Calculations on H loss from Ta(CH3)3Cl2* to give Ta(CH2)(CH3)2Cl2* and H* on the Si-terminated (10-12) facet of TaSi2 already carrying 6.5 I adatoms per nm² (lateral cell area: 1.53 nm²) with RPBE//rev-vdW-DF2 (remark: the surface itself rearranges; the layer rearranges into a higher form than its reference, and a lower one may exist; the search may have missed a lower arrangement of the layer) yield an ETS relative to the gas-phase reactant of 3.96 eV.

Calculations on a bilayer of H-MoSeTe (Te-Mo-Se from the bottom) on H-MoSeTe (Se-Mo-Te from the bottom) in AbA CbC stacking (stacking written from the bottom layer up, anion sites capitalized) with rev-vdW-DF2 with spin-orbit coupling (remark: not checked against measurements) yield a vacuum-aligned VBM at K (upper-side vacuum) of -5.606 eV, a contribution of layer 1 from the bottom to the valence band maximum of 50 %, a contribution of layer 2 from the bottom to the valence band maximum of 50 %, a conduction band minimum at 0.58 of the way along Γ–K relative to the top vacuum level of -4.509 eV, a CBM weight on layer 1 from the bottom of 50 % and a CBM weight on layer 2 from the bottom of 50 %.

Calculations on HfSi2(110) (Cmcm) (C49 structure, axes c < a < b, 17.7 Å slab, cut between atomic planes 0.70 Å apart, with Si outermost on both sides, reconstructed in a cell of 3.64 × 15.05 Å, on one of the slab's two faces, for the Hf atom 1.41 Å below the outermost atom) with DFT (r2SCAN) (remark: r2SCAN probably overstates the clean faces' magnetism; may depend on the slab's thickness; the slab may have begun to change phase, so it may depend on the thickness) yield a Bader charge of 1.32 e, a minimum Hf-Si distance of 2.688 angstrom and a site-resolved magnetic moment of 0.07 μB.

With rev-vdW-DF2, we obtain for RuHCl(CO)3(ads) on RuAl(110) with Al/Ru termination a d_max(Ru-C) within the adsorbate of 2.49 angstrom, a d_max(C-O) within the adsorbate of 1.24 angstrom, a ruthenium–oxygen bond length in the adsorbate of 2.26 angstrom, a ruthenium–chlorine bond length in the adsorbate of 2.57 angstrom and a ruthenium–hydrogen bond length in the adsorbate of 1.61 angstrom.

Calculations on CH2CH2CO* on Ir(100) with RPBE//rev-vdW-DF2 (remark: the same calculation in rev-vdW-DF2 missed its lab check) yield a reaction energy to form it from the gases CH4, H2O and H2 of 3.46 eV.

With DD-PBE0 on HSE06 geometries, we obtain for Au on Ti's site in tetragonal SrTiO3 (I4/mcm) (charge -2, spin 1/2, about C1 symmetry, nucleus: Ti with 6 O at 1.81 to 2.03 Å, 3.92 Å from the atom with the most spin) (remark: not checked against measurements; this charge is never the stable one; some of the distortion may be the host's own) a CQ(⁴⁷Ti) of -19.7 MHz.

Calculations on a Si dangling-bond site (neighbours: two O, one Ge) near the SiO2-on-Ge(001) interface (at a depth of 1.1 Å in amorphous SiO2 from interface 2) with hybrid DFT (HSE06) (remark: one site in one model; this method missed its lab check) yield an a_iso (29Si, atom with the most spin, q = 0) of -724.0 MHz.

Calculations on a Zn atom (bonded to 4 O at 1.90 to 2.03 Å) in a-In-Zn-O (cation ratio In:Zn = 1:3) (defect-free quenched configuration #6) with DFT (r2SCAN) (remark: such values missed their lab check; a learned potential made the glass) yield a ⁶⁷Zn quadrupolar coupling constant C_Q of 26.1 MHz and a quadrupolar asymmetry parameter ηQ of 0.28.

With hybrid DFT (HSE06), we obtain for V_Si near the interface of SiO2 on the 4H polytype of SiC, (11-20) face (depth 0.7 Å on the 4H-SiC side of interface 1, 3C+1O coordination) (remark: one site in one model; the defect moves or rebonds away from this site; includes a wider rearrangement of the stack; this method missed its lab check) a vertical +2 → +1 trap level referenced to the VBM of 4H-SiC of 1.99 eV, a reorganisation energy released in charge state +1 after vertical charge transition from +2 of 0.56 eV, a vertical +1 → +2 trap level referenced to the VBM of 4H-SiC of 0.87 eV, a reorganisation energy released in charge state +2 after vertical charge transition from +1 of 0.57 eV and a configuration coordinate displacement ΔQ for the +2/+1 transition of 1.0 amu^½ Å.

Calculations on CH3CH(CH3)NCHCHNC(CH3)CH3* dissociation to CH3CH(CH3)NCHCNC(CH3)CH3* + H* at the (111) surface of nickel with harmonic transition-state theory on r²SCAN+rVV10//rev-vdW-DF2 (remark: the same calculation in rev-vdW-DF2 missed its lab check on barriers) yield a lg(k_fwd/s⁻¹) at 200 °C of 9.9, a lg(k_fwd/s⁻¹) at 300 °C of 10.6, a lg(k_fwd/s⁻¹) at 400 °C of 11.0 and a base-10 logarithm of the per-site reverse rate constant in s⁻¹ at 300 °C and unit coverages of 7.5.

With ωB97M-V/C-PCM//B3LYP-D4, we obtain for Si–N bond cleavage in Si(NH2)3-NHBH2 (a cluster model of SiBN) by HF in aqueous solution (3 additional explicit H₂O, etchant at 1 mol L⁻¹, associative reaction path) (remark: this method missed its lab check; the change with temperature is unreliable; probably overstates the barrier, as another protonated group would leave first; ωB97M-V's Si-N barriers are far below those from measured etch rates) a log10 k (Eyring, per bond, k in s⁻¹, 80 °C, 1 M etchant) of -0.8.

With HISS, we obtain for hydrogen interstitial defect in a-Sn-Zn-O, Sn/Zn = 1/1 (18 electron-trapping sites sampled, Fermi level at the CBM) (remark: a learned potential made the glass; not checked against measurements) a share of sites most stable in charge state +1 of 89 % and a share of sites most stable in charge state -1 of 11 %.

With r²SCAN+rVV10, we obtain for interstitial B inside the layer in free-standing monolayer 1T-PtSe2 (remark: such values missed their lab check) a transition level ε(1+/0) measured from the VBM of 0.25 eV, a transition level ε(1+/0) measured down from the CBM of 1.32 eV, a CTL (+1/0) w.r.t. vacuum of -5.70 eV, a transition level ε(0/1-) measured from the VBM of 1.27 eV, a transition level ε(0/1-) measured down from the CBM of 0.30 eV and a CTL (0/-1) w.r.t. vacuum of -4.68 eV.

With LAK on r²SCAN geometries, we obtain for an In atom (bonded to 5 O and 1 H; to 5 O without the defect; 2.00 Å from the defect) at an O vacancy holding two H (charge 0; as two H on metals; the missing O was bonded to 1 In, 1 Ga and 1 Zn; nearest metals Ga at 1.7 Å, Zn at 2.1 Å, In at 2.2 Å, Zn at 3.4 Å and Ga at 3.5 Å) in a-In–Ga–Zn–O with cation ratio In:Ga:Zn = 2:1:2 (remark: such values missed their lab check, which had only other elements; a learned potential made the glass) a QCC C_Q for In-115 of 157 MHz.

Calculations on the point defect Mg_{i} in WN (Pm-3m) with RPBE on r²SCAN geometries (remark: not checked against measurements) yield an E_sol(Mg) vs. bulk Mg of -0.79 eV.

Calculations on the point defect Cl_{i} in zinc-blende GaAs (q = +1, no scattering by free electrons or holes) with PBEsol (partly with r²SCAN force constants) + T-matrix and Boltzmann transport (remark: the same calculation in r2SCAN missed its lab check on dopants that give free carriers; the defect's scattering is probably a little low; from a small supercell, whose images affect the defect strongly; rough, as an atom is too loosely held to be harmonic) yield a κ_lat(300 K) at a defect concentration of 1×10¹⁷ cm⁻³ of 35.9 W/m·K, a κ_lat(300 K) at a defect concentration of 1×10¹⁸ cm⁻³ of 35.3 W/m·K, a phonon thermal conductivity at 300 K and a defect density of 1 × 10¹⁹ cm⁻³ of 31.2 W/m·K, a phononic thermal conductivity at 300 K with 1 × 10²⁰ defects per cubic centimeter of 19.3 W/m·K and a lattice thermal conductivity at 300 K for a defect concentration of 1 × 10²¹ cm⁻³ of 8.68 W/m·K.

Calculations on C_{N}–B_{Al} in wurtzite AlN (P63mc) (charge +2, spin 1/2, about Cs symmetry, nucleus: Al with 3 N at 1.85 to 1.89 Å and 1 C at 2.33 Å, 2.33 Å from the atom with the most spin, mean of 2 alike) with hybrid DFT (HSE06) yield a ²⁷Al CQ of 15.8 MHz, an electric field gradient asymmetry parameter of 0.29, a Voronoi atomic spin population ρ of 0.045 electrons, an atomic s spin population ρs (PAW sphere) of 0.002 electrons, a PAW-sphere p spin population of the atom of 0.014 electrons and a d-projected spin magnetization within the atom's PAW sphere of 0.006 electrons.

With r²SCAN ΔSCF on r²SCAN+rVV10 geometries, we obtain for an N atom (in C5H4N; bonded to 2 C, and to Pt of the surface) of reacted pyridine (split into C5H4N (on O and Pt) and H (on Pt)) on O-covered Pt(111) (0.25 ML, fcc sites, 2×2) (at a coverage of 0.94/nm²) (remark: its lab check passed, but had no case like this; other products may be lower) an EB(N 1s) (EF = 0, calibrated to one experimental line) of 398.70 eV.

With PBEsol on HSE06 geometries, we obtain for the point defect Sc_{Sn} in rutile SnO2 (P42/mnm) (charge +1, spin 1, about C2v symmetry, nucleus: O with 2 Sn at 2.06 Å and 1 Sc at 2.08 Å, 2.9 Å from the atom with the most spin, mean of 2 alike) (remark: not a gapped ground state in this method) an isotropic hyperfine parameter a for ¹⁷O of -1.36 MHz, an anisotropic part b of the ¹⁷O hyperfine interaction (A∥ = a_iso + 2b) of -3.78 MHz, a nuclear quadrupole coupling constant of ¹⁷O of 4.31 MHz and a Voronoi atomic spin population ρ of 0.066 electrons.

Calculations on a Cl atom (bonded to W; one of 2 alike) of intact adsorbed WCl6 on uncovered (111) face of rhodium (at a coverage of 1.01/nm²) with r²SCAN on r²SCAN+rVV10 geometries (remark: at best metastable, as a reacted form is lower; a charge-transfer final state, so the main line may lie higher) yield a net Bader charge of the core-ionized chlorine atom, core-hole charge included of 0.03 e and a Bader electrons gained by the adsorbate upon core-hole creation (overestimates the charge transfer) of 0.91.

Calculations on the reaction RhCl3* → RhCl2* + Cl* on Si-terminated MnP-type RhSi(011) (axes b < a < c) precovered with 7.6 CH3 per nm² (lateral cell area: 1.58 nm²) with harmonic transition-state theory on r²SCAN+rVV10//rev-vdW-DF2 (remark: the same calculation in rev-vdW-DF2 missed its lab check on clean surfaces' barriers; the layer rearranges into a higher form than its reference, and a lower one may exist; the search may have missed a lower arrangement of the layer; may be too fast, as any rise to the separated fragments isn't counted) yield a lg(k_fwd/s⁻¹) at 200 °C of 8.0, a lg(k_fwd/s⁻¹) at 300 °C of 8.8, a lg(k_fwd/s⁻¹) at 400 °C of 9.3 and a log10 of the reactive sticking probability at 300 °C, assuming no blocking by the layer of 0.0.

Calculations on the reaction Ge-Se + NH3 → Ge-NH2 + H-Se of one molecule with one Ge-Se bond in glassy GeSe (one typical bond, r = 2.4 Å, θ(Ge–Se–Ge) = 98°, nearest neighbors of attacked Ge: 4 Se, of leaving Se: 2 Ge) with transition-state theory on r²SCAN+rVV10 (remark: not checked against measurements; a learned potential made the glass; other bonds change too; may be several orders of magnitude too high; includes the molecule's move from another atom, where it may react more easily; a higher saddle may lie on the way; no tunnelling or back reaction) yield a common logarithm of the rate constant in s⁻¹ at T = 25 °C, given a molecule neighboring the bond of -8.7.

With hybrid DFT (HSE06), we obtain for the point defect Cr_{B} in Al7BN8 (Cm) (chemically ordered alloy) a nearest-neighbour distance dNN of Cr (neighbour: N), charge +1 of 1.87 angstrom, an off-center displacement of Cr (charge state +1) of 0.10 angstrom, a nearest-neighbour distance dNN of Cr (neighbour: N), charge 0 of 1.97 angstrom, an off-center displacement of Cr (charge state 0) of 0.17 angstrom, a nearest-neighbour distance dNN of Cr (neighbour: N), charge -1 of 2.04 angstrom and an off-center displacement of Cr (charge state -1) of 0.16 angstrom.

Calculations on the point defect Os_{N} in ZrN (Fm-3m) (Δμi ≤ 0 and vacancy E_f ≥ 0 as the only bounds on the rich limits, no limits from other compounds) with DFT (r2SCAN) (remark: not checked against measurements) yield an Os impurity formation energy in the Zr-rich limit, referenced to bulk Os of 4.52 eV and an Os impurity formation energy in the N-rich limit, referenced to bulk Os of 6.74 eV.

Calculations on the reaction MoOCl4* → MoCl4* + O* on Si-terminated Mo3Si(110) precovered with 3.0 N(CH3)2 per nm² (1.35 nm² cell) with RPBE//rev-vdW-DF2 (remark: the barrier may be too high, as the path starts above the reactants' lowest state; the saddle has no imaginary mode on a rigid slab; the layer rearranges into a higher form than its reference, and a lower one may exist) yield an activation energy from the adsorbed reactant of 0.68 eV, an ETS relative to the gas-phase reactant of -0.14 eV and a coverage-induced shift of the transition-state energy from its clean-surface value, both relative to the gas phase of 1.05 eV.

With r²SCAN on r²SCAN+rVV10 geometries, we obtain for a surface O atom (bonded to H, O and Hf; accepting an H bond from O; 0.8 Å above the adsorbate-free surface's top heavy atom) beside reacted XeF2 (split into Xe (with no bond to the surface) and 2 × F (on Hf)) on hydroxylated monoclinic HfO2(001), with 7.6 bridging OH per nm² (coverage 0.95 per nm²) (remark: other products may be lower; less sure, as electrons probably drifted into a level that the hole pulls down) a net Bader charge of the core-ionized oxygen atom, core-hole charge included of -0.48 e.

Calculations on the surface reaction ZrCl4* + AlCl2* → AlCl3* + ZrCl3* on an Al-terminated (110) slab of D0_23 ZrAl3 with optB88-vdW//rev-vdW-DF2 (remark: the same calculation in rev-vdW-DF2 missed its lab check; close to its periodic image, so may depend on the cell's size) yield an activation barrier with respect to the separately adsorbed reactants of 0.53 eV.

With B3LYP-D4/C-PCM, we obtain for the third transition state in the aqueous oxidation of the In-P bond of In(OH)2(H2O)-PH2 (a cluster model of InP) by H2O2 with H3O⁺ (3 further explicit waters, etchant at 1 mol/L, its parts already together, multistep oxidation; at this point: In-O forms and In-P breaks) an interatomic distance r(In-P) for the bond to the departing group of 3.110 angstrom, a magnitude of the imaginary vibrational frequency of 60 cm^-1, an In-O distance (forming bond) of 2.435 angstrom and a ∠(incoming group···central atom–leaving group) of 71 degrees.

Calculations on Mg on C's site next to Sn on C's site in C (Fd-3m) (charge +1, spin 1/2, about Cs symmetry, nucleus: C with 3 C at 1.49 to 1.61 Å, 1 Mg at 1.87 Å and 1 Sn at 2.31 Å, 3.11 Å from the atom with the most spin, mean of 2 alike) with hybrid DFT (HSE06) yield a carbon-13 contact hyperfine coupling of 41.0 MHz, an axial component b of the carbon-13 hyperfine tensor (A∥ = a + 2b) of 17.4 MHz, a Voronoi atomic spin population ρ of 0.140 electrons, an atomic s spin population ρs (PAW sphere) of 0.009 electrons and a PAW-sphere p spin population of the atom of 0.094 electrons.

With rev-vdW-DF2, we obtain for pyridine adsorbed on Cu(100), with half a layer of Cl in fourfold hollows (c(2×2)) (molecularly adsorbed at 0.99 per nm²) (remark: not checked against measurements) an energy of adsorption, negative when adsorption is favorable of -0.33 eV.

With DFT (r2SCAN), we obtain for H_{i}–Ti_{Mg} in periclase (MgO) (charge 0, C3v symmetry, local vibrational mode: the 2nd highest of 2, 2-fold degenerate) a mode kinetic energy fraction on the defect H of 0.96.

Calculations on the ligand transfer Cl* + Hhfac → hfac* + HCl, which hands hfac to a top Ga atom (originally bonded to 3 N and 2 Cl) on GaN(0001) with three Cl for every four top Ga atoms (A = 1.05 nm² per surface cell) with HSE06-D3(BJ)//r²SCAN+rVV10 (remark: not checked against measurements; includes a rearrangement after desorption; other bonds change too; the polar slab has an unscreened field) yield a desorption energy of the gaseous reaction product of 0.02 eV.